First-principles data

We ran r²SCAN on Mn₂CuCoSe₄ in P4̄2m (remark: doubtful: it includes the strain energy of another functional's geometry) and found that its energy relative to the composition-weighted average of Cu$_{3}$CoSe$_{4}$ and Mn$_{3}$CoSe$_{4}$ in their P$\bar{4}$3m forms is -42.50 meV per atom.